Simulation summary

| Formula | Symmetry | Case | Functional | Remark | Result | experiment |
|---|---|---|---|---|---|---|
| beta′-TaRu | - | +2% biaxial strain in (110), no Poisson relaxation | PET-OMAD-S (machine-learned potential) | - | energy relative to the unstrained cell 20.67 meV/atom; mean in-plane stress, positive in tension 10.19 GPa | - |
| Cd3In2GeO8 | Cm, monoclinic | -1% axial strain in the [100] direction | DFT (PBE) | - | hole mass (harmonic mean over directions) 3.858 m_e | - |
| In2SbAl2As5 | R3m, rhombohedral | - | DFT (PBEsol) | - | volume 27 Å³/atom | - |
| CdMnZnSe3 | Imm2, orthorhombic | - | AM05 | not the ground state | largest spin moment on one atom 4.141 μB | - |
| Au3Sn | Fm-3m | - | TPSS | - | density of states within about 0.2 eV of the Fermi level 0.201 states/eV per atom | - |
| NbWMo2S8 | P3m1, trigonal | - | PBE+D3(BJ) | doubtful | density of states within about 0.4 eV of the Fermi level 0.187 states/eV per atom | - |
| ordered InSb0.75P0.25 | P-43m, cubic | -1.5% axial strain in the [110] direction | DFT-LDA | - | volume 31 Å³/atom | - |
| cubic WO3 | - | -3% axial strain in the [111] direction | GW (G0W0@PBE) | - | theoretical band gap 0.9 eV | unstrained WO3 (P21/c): band gap 2.7 eV |
| Sn2SiGe3 | Cm, monoclinic | +1% axial strain in the [010] direction | r2SCAN meta-GGA | - | lattice constant a 15.62 Å; lattice constant b 4.211 Å; lattice constant c 9.953 Å; density 5.105 g/cm³; mean distance to the nearest neighbour 2.506 Å; shortest distance from Ge to its first shell of neighbours 2.387 Å | - |
| KAsO2 | R-3m, rhombohedral | - | PW91 | doubtful: it includes the strain energy of another functional's geometry | formation energy -1.1 eV/atom | - |
| Fe2Ag4GaSi | R-3m, rhombohedral | - | SevenNet-l3i5 (machine-learned potential) | - | elastic constant C11 143.1 GPa; elastic constant C12 105.2 GPa; elastic constant C13 88.67 GPa; elastic constant C33 151.7 GPa; elastic constant C44 6.27 GPa | - |
| trigonal Se | P3121, trigonal | - | r2SCAN+rVV10 | - | theoretical band gap 1.1 eV | band gap 1.8 eV (298 K) |